crystal & space group & system & theory & remark & result \\
\hline
zinc indium gallium oxide (ZnInGaO$_4$) & R3m & Ga-site Sb, ordered model, neutral, 1e20 defects/cm³ & PBEsol (partly with r2SCAN force constants) + T-matrix and Boltzmann transport & the same calculation in r2SCAN missed its lab check; the real, disordered material conducts heat much less well & lattice thermal conductivity perpendicular to the c axis at 300 K 16.9 W/(m·K); lattice thermal conductivity along the c axis at 300 K 13.8 W/(m·K) \\
4H-SiC & P6$_3$mc & C-site La, 4H polytype, hexagonal (h) C site, charge -1, La relaxed off the site, no free-carrier scattering, 1e20 defects/cm³, averaged over directions & PBEsol (partly with r2SCAN force constants) + T-matrix and Boltzmann transport & the same calculation in r2SCAN missed its lab check on dopants that give free carriers; from a small supercell, whose images affect the defect strongly & lattice thermal conductivity κ$_L$ at 300 K in the mass-only approximation for defect scattering 140 W/(m·K) \\
zinc-blende GaP & F$\bar{4}$3m & P-site Sn, charge -1, no free-carrier scattering, 1e20 defects/cm³ & HSE06 (partly with r2SCAN force constants) + T-matrix and Boltzmann transport & the same calculation in r2SCAN missed its lab check on dopants that give free carriers; the defect's scattering is probably a little low & lattice thermal conductivity κ$_L$ at 300 K for a boundary mean free path of 20 nm 6.40 W/(m·K); lattice thermal conductivity κ$_L$ at 300 K for a boundary mean free path of 100 nm 13.4 W/(m·K); lattice thermal conductivity κ$_L$ at 300 K for a boundary mean free path of 1000 nm 24.2 W/(m·K) \\
C & Fd-3m & interstitial Fe, charge -1, 1 unpaired electron, no free-carrier scattering, 1e20 defects/cm³ & PBEsol (partly with r2SCAN force constants) + T-matrix and Boltzmann transport & the same calculation in r2SCAN missed its lab check on dopants that give free carriers; leaves out scattering by the defect's spin or reorientation; rough, as its spin state depends on the k-points; sensitive to a small gap between the defect's levels & phonon thermal conductivity at 300 K including only the defect's force-constant perturbation and not its mass 341 W/(m·K) \\
α-Al2O3 & R-3c & Sb on Al's site, charge +2, no free-carrier scattering, 1e20 defects/cm³, averaged over directions & PBEsol (partly with r2SCAN force constants) + T-matrix and Boltzmann transport & the same calculation in r2SCAN missed its lab check on dopants that give free carriers; the defect's scattering is probably a little low & κ$_{lat}$ at 300 K with the defect modeled as a pure force-constant perturbation 33.1 W/(m·K) \\
zinc-blende GaAs & F$\bar{4}$3m & As-site H, charge +2, H relaxed off the site, no free-carrier scattering, 1e20 defects/cm³ & r2SCAN + T-matrix and Boltzmann transport & this method missed its lab check on dopants that give free carriers; the defect's scattering is probably a little low; rough, as an atom is too loosely held to be harmonic & lattice thermal conductivity κ$_L$ at 300 K for a boundary mean free path of 20 nm 4.47 W/(m·K); lattice thermal conductivity κ$_L$ at 300 K for a boundary mean free path of 100 nm 6.96 W/(m·K); lattice thermal conductivity κ$_L$ at 300 K for a boundary mean free path of 1000 nm 9.68 W/(m·K) \\
zinc-blende AlSb & - & Al-site Mg, charge -1, no free-carrier scattering, 1e20 defects/cm³ & PBEsol (partly with r2SCAN force constants) + T-matrix and Boltzmann transport & the same calculation in r2SCAN missed its lab check on dopants that give free carriers; the defect's scattering is probably a little low & κ$_{lat}$ at 300 K with the defect modeled as a pure force-constant perturbation 26.2 W/(m·K) \\
wurtzite InN & - & N-site F, charge +2, no free-carrier scattering, 1e20 defects/cm³ & r2SCAN + T-matrix and Boltzmann transport & this method missed its lab check on dopants that give free carriers; the defect's scattering is probably a little low & lattice thermal conductivity perpendicular to the c axis at 300 K 54.4 W/(m·K); lattice thermal conductivity along the c axis at 300 K 55.6 W/(m·K) \\
monoclinic Ga$_2$O$_3$ & - & O-site Cl, threefold (two octahedral Ga neighbors) O site, charge +1, no free-carrier scattering, averaged over directions & HSE06 (partly with r2SCAN force constants) + T-matrix and Boltzmann transport & the same calculation in r2SCAN missed its lab check on dopants that give free carriers; the defect's scattering is probably a little low & κ$_{ph}$ (T = 300 K, n$_{def}$ = 1 × 10¹⁷ cm⁻³) 16.2 W/(m·K); lattice component of the thermal conductivity at 300 K with 1 × 10¹⁸ defects per cm³ 16.2 W/(m·K); k$_L$ (300 K, defect conc. 1e19 cm⁻³) 16.1 W/(m·K); 300 K lattice thermal conductivity at a defect density of 1E20 cm-3 14.7 W/(m·K); k$_L$ (300 K, defect conc. 1e21 cm⁻³) 9.99 W/(m·K) \\
cubic AlP & - & O interstitial, charge -2, no free-carrier scattering, 1e20 defects/cm³ & HSE06 (partly with r2SCAN force constants) + T-matrix and Boltzmann transport & the same calculation in r2SCAN missed its lab check on dopants that give free carriers; the defect's scattering is probably a little low & lattice thermal conductivity κ$_L$ at 300 K for a boundary mean free path of 20 nm 9.43 W/(m·K); lattice thermal conductivity κ$_L$ at 300 K for a boundary mean free path of 100 nm 17.9 W/(m·K); lattice thermal conductivity κ$_L$ at 300 K for a boundary mean free path of 1000 nm 31.9 W/(m·K) \\
diamond cubic Si & - & substitutional Tl, charge -1, no free-carrier scattering & HSE06 (partly with r2SCAN force constants) + T-matrix and Boltzmann transport & the same calculation in r2SCAN missed its lab check on dopants that give free carriers; rough, as it's largely extrapolated to long waves & k$_L$ (300 K, defect conc. 1e21 cm⁻³) 16.7 W/(m·K) \\
periclase (MgO) & - & O-site Br, charge +1, no free-carrier scattering, 1e20 defects/cm³ & HSE06 (partly with r2SCAN force constants) + T-matrix and Boltzmann transport & the same calculation in r2SCAN missed its lab check on dopants that give free carriers & lattice thermal conductivity κ$_L$ at 300 K in the mass-only approximation for defect scattering 45.5 W/(m·K) \\
cubic BAs & - & Cu interstitial, charge +1, no free-carrier scattering, 1e20 defects/cm³ & r2SCAN + T-matrix and Boltzmann transport & this method missed its lab check on dopants that give free carriers & lattice thermal conductivity κ$_L$ at 300 K for a boundary mean free path of 20 nm 19.3 W/(m·K); lattice thermal conductivity κ$_L$ at 300 K for a boundary mean free path of 100 nm 51.4 W/(m·K); lattice thermal conductivity κ$_L$ at 300 K for a boundary mean free path of 1000 nm 97.1 W/(m·K) \\
zinc-blende GaSb & F$\bar{4}$3m & Sb-site Si, charge -1, no free-carrier scattering, 1e20 defects/cm³ & PBEsol (partly with r2SCAN force constants) + T-matrix and Boltzmann transport & the same calculation in r2SCAN missed its lab check on dopants that give free carriers; the defect's scattering is probably a little low; the host's gap nearly or wholly closes in this functional & lattice thermal conductivity κ$_L$ at 300 K for a boundary mean free path of 20 nm 3.51 W/(m·K); lattice thermal conductivity κ$_L$ at 300 K for a boundary mean free path of 100 nm 7.33 W/(m·K); lattice thermal conductivity κ$_L$ at 300 K for a boundary mean free path of 1000 nm 14.5 W/(m·K) \\
c-In$_2$O$_3$ & - & In-site Sb, S6-symmetric In site, charge +2, no free-carrier scattering, 1e20 defects/cm³ & HSE06 (partly with r2SCAN force constants) + T-matrix and Boltzmann transport & the same calculation in r2SCAN missed its lab check on dopants that give free carriers; the defect's scattering is probably a little low & lattice thermal conductivity κ$_L$ at 300 K for a boundary mean free path of 20 nm 3.61 W/(m·K); lattice thermal conductivity κ$_L$ at 300 K for a boundary mean free path of 100 nm 5.94 W/(m·K); lattice thermal conductivity κ$_L$ at 300 K for a boundary mean free path of 1000 nm 9.86 W/(m·K) \\
zinc-blende InP & - & In-site Ta, neutral, 2 unpaired electrons, 1e20 defects/cm³ & PBEsol (partly with r2SCAN force constants) + T-matrix and Boltzmann transport & the same calculation in r2SCAN missed its lab check; leaves out scattering by the defect's spin or reorientation; from a small supercell, whose images affect the defect strongly & lattice thermal conductivity κ$_L$ at 300 K in the mass-only approximation for defect scattering 29.1 W/(m·K); κ$_{lat}$ at 300 K with the defect modeled as a pure force-constant perturbation 30.2 W/(m·K) \\